formula  space group  case  theory  remark  result
purple plague (AuAl2)  -  hafnium incorporated on the gold sublattice, with 25% hafnium  r2SCAN+rVV10  doubtful: the k-mesh, or the interpolation on it, may be too coarse  density of states within about 0.4 eV of the Fermi energy 0.375 states/eV per atom
HgSb2 (mercury antimonide)  I4_1/amd  (110) slab, film 4.1 angstroms in thickness  r2SCAN  -  computed minimum vertical band gap 0.942 eV
Ir2Pt  Cmcm  (010) surface, 11.6 Å film  r2SCAN+rVV10  -  electron work function 5.79 eV
digallium pentatelluride (Ga2Te5)  Cmc2_1  2D slab, 1-layer slab  PET-OMat-S+D3(BJ) (machine-learned potential)  -  cleavage energy Ecl 0.36 J m⁻²
Ni-Cu-Zn compound NiCu2Zn3  P4/mmm  -  PBEsol  -  volume 12.1 Å^3/atom
Cu2HgGeS2Te2  Fmm2  -  PBEsol  -  Debye temperature (elastic) 216.2 K
W-Al compound W3Al8  C2/m  -  PBEsol  -  formation enthalpy -0.16 eV/atom
Al5Ga3P4As4  Cm  -  HSEsol  -  computed bandgap energy 1.05 eV
La-Zn-Al compound La2Zn5Al3  P-4m2  neutral carbon at an interstitial site, 30-atom simulation cell  PBEsol  -  density of states within about 0.4 eV of the Fermi energy 0.422 states/eV per atom
MnNbO4 (manganese niobium oxide)  I-4m2  (100) slab, film 7.8 angstroms in thickness  AM05  -  magnetization M 0.67 Bohr magnetons per atom
K3H2F  Immm  -  PBEsol  -  volume 20.6 Å^3/atom
Mg-Ti-Nb compound MgTi2Nb  P4/mmm  hafnium incorporated on the titanium sublattice, site fraction 1/16  PBEsol  -  substitution energy E_sub 0.10 eV